Computed values

In2GaAlN4 [#6] was studied in DFT (PBEsol), where its calculated band gap equals 0.7 eV. Within PBE+D3(BJ), W3MoS6Se2 [#8] is found to have a volume of 18 Å³/atom. Within SevenNet-l3i5 (machine-learned potential), MgCd2Zn2HgO6 [#8] is found to have a shear modulus (Hill average) of 24.95 GPa, a Young's modulus (Hill average) of 69.20 GPa, a highest zone-centre vibration of the computed cell of 506.3 cm⁻¹, an energy of mixing from MgCd2Zn3O6 and MgCd2Hg3O6 in the Cm structure of 2.422 meV/atom, a Poisson's ratio (Hill average) of 0.387 and a longitudinal speed of sound in a polycrystal of 4.616 km/s. K2AgAuO4 [P-1] was studied in SevenNet-l3i5+D3(BJ) (machine-learned potential), where its shear modulus (Hill average) equals 24.95 GPa, its Young's modulus (Hill average) equals 64.85 GPa, its highest zone-centre vibration of the computed cell equals 523.2 cm⁻¹, its Poisson's ratio (Hill average) equals 0.300, its longitudinal speed of sound in a polycrystal equals 3.832 km/s and its transverse speed of sound in a polycrystal equals 2.049 km/s. A neutral In vacancy in In2GaAlO6 [P-6m2] (30-atom cell) was studied in AM05, where its net spin moment of the cell equals 3 μB and its largest spin moment on one atom equals 0.337 μB. BN(110) surface [#216] (7.7 Å thick) was studied in PBE0@PBE, where its calculated band gap equals 4.6 eV. In experiments on bulk BN (cubic, F-43m), the band gap is 6.0 eV (uncertainty 0.5 eV, X-ray emission spectra). Within PET-MAD-S 1.6+D3(BJ) (machine-learned potential), Ga replacing In (Ga_In) in cubic InP [#216] (substitution level 1/16) is found to have a substitution energy of -0.2 eV. Within HSE06@PBE, the (110) surface of zinc-blende AlAs [F-43m] (6.1 Å film) is found to have an electron affinity of 4.8 eV. When AlAs (zincblende, F-43m) is measured, the electron affinity is 3.5 eV (298 K). TiPtSi2(010) surface [#31] (5.5 Å thick) was studied in DFT (PBEsol), where its work function equals 4.2 eV. MoN(10-10) surface [#194] (7.4 Å thick) was studied in DFT (PBEsol), where its work function equals 4.8 eV. Experimentally, MoN (phase not stated) has a work function of 5.33 eV (capacitor top electrode material). HfN(10-10) surface [#194] (8.2 Å thick) was studied in r2SCAN meta-GGA, where its density of states within about 0.2 eV of the Fermi level equals 0.328 states/eV per atom. Na4SeSO8 [#22] was studied in PBE0, where its calculated band gap equals 6.7 eV. Within PBE+D3(BJ), a 2D form of BiSbSTe2 [#160] (1 layer thick) (remark: doubtful) is found to have an ionization energy of 5.2 eV. Within r2SCAN meta-GGA, Au replacing Zn (Au_Zn) in K4ZnAs2 [#166] (substitution level 1/4) is found to have a net spin moment of the cell of 1 μB and a largest spin moment on one atom of 0.158 μB. The (100) surface of WP2 [C2/m] (14.8 Å film) was studied in vdW-DF2, where its density of states within about 0.2 eV of the Fermi level equals 0.416 states/eV per atom. Ru3Ga(0001) surface [#194] (4.3 Å thick) was studied in DFT (PBEsol), where its work function equals 4.9 eV. Within DFT (PBE), a neutral S vacancy (V_S) (site 2 of 4) in ordered Hf0.75Zr0.25S2 [#164] (36 atoms/cell) is found to have a largest spin moment on one atom of 0.000 μB. CuGaPCl(11-20) surface [#160] (3.9 Å thick) was studied in RPBE, where its ionization energy equals 5.5 eV. Within DFT-LDA, Sb replacing Te (Sb_Te) (next to 1 Cd and 3 Hg) in Be2Cd2HgTe5 [#8] (substitution level 1/15) (remark: doubtful: the moment doesn't fit the electron count, so bands are partly filled on this k-mesh) is found to have a calculated widest gap near the Fermi level of 0.329 eV and a calculated gap between filled and empty levels of 0.000 eV. Pt7Au [#225] was studied in DFT (PBEsol), where its lattice constant a equals 7.875 Å. Within rVV10, a sheet of Sn2Ge2H (with Br for the outermost H) is found to have a calculated band gap of 0.0 eV. A slab cut parallel to the (001) plane of AlN (thickness ≈ 10 Å) was studied in DFT (PBEsol), where its electron affinity equals 1.5 eV. Within r2SCAN meta-GGA, InAlO3(11-20) surface [#161] (7.8 Å thick) is found to have a calculated band gap of 2.4 eV. Within DFT (PBE), ordered GaAs0.4Sb0.6(11-20) surface [#160] (6.3 Å thick) (remark: doubtful: the gap is so narrow that the bands may be crossed or inverted) is found to have a calculated band gap of 0.1 eV.